Calculated properties

Ni(001)/Al₂O₃(011̄2) (corundum type) stack by r2SCAN+rVV10 → interfacial spacing d 1.96 Å